Computed values

## Ca2AgTeO6 (P1)
r2SCAN meta-GGA results
mean electron mass: 10.00 electron masses

## La2Pd3AgSn4 (P-4m2)
r2SCAN meta-GGA results
remark: metallic, and in good metals electrons carry most of the heat
bulk over shear modulus: 3.32
longitudinal sound speed: 3.97 km/s
transverse sound speed: 1.84 km/s
mean sound speed: 2.07 km/s
Debye temperature: 216 K
minimum lattice thermal conductivity: 0.52 W/(m K)

## KSrB5O9 (P21/c)
r2SCAN meta-GGA results
quadrupole coupling size (Sr): 44.7 MHz
highest NQR line (Sr): 7.14 MHz

## Sr3Sc2(SeO3)6 (R-3c)
r2SCAN meta-GGA results
energy above hull: 0.0 meV/atom
cohesive energy: 4.77 eV/atom
density: 4.00 g/cm³

## Tc3Pd (P63/mmc)
r2SCAN meta-GGA results
resistivity times mean free path along worst axis: 13.9 ×10⁻¹⁶ Ω m²

## La3B2N5 (P21/c)
r2SCAN meta-GGA results
electron mass (along c): 0.69 m_e
electron mass (along b): 1.1 m_e
electron mass (along a): 2.9 m_e

## V3CrRh (C2/m)
r2SCAN meta-GGA results
mean Bader charge (V): 0.53 e
mean Bader charge (Cr): -0.23 e
mean Bader charge (Rh): -1.36 e

## MgPt3Zn2 (P4/mmm)
r2SCAN meta-GGA results
resistivity times mean free path along worst axis: 13.1 ×10⁻¹⁶ Ω m²

## RbCeCr2O8 (C2/m)
r2SCAN+U results
nearest neighbours (Cr–O): 1.60 Å
nearest neighbours (Ce–O): 2.36 Å
nearest neighbours (Rb–O): 2.95 Å

## Na3BiPu2Te6 (C2/m)
r2SCAN+rVV10 results
calculated band gap: 0.71 eV

## Bi3InTa4O16 (P1)
r2SCAN meta-GGA results
bulk over shear modulus: 2.01
longitudinal sound speed: 4.81 km/s
transverse sound speed: 2.63 km/s
mean sound speed: 2.93 km/s
Debye temperature: 370 K
minimum lattice thermal conductivity: 1.0 W/(m K)

## InAl11O17 (P63/mmc)
r2SCAN meta-GGA results
elastic constant (C11): 344 GPa
elastic constant (C12): 132 GPa
elastic constant (C13): 73.9 GPa
elastic constant (C33): 298 GPa
elastic constant (C44): 54.5 GPa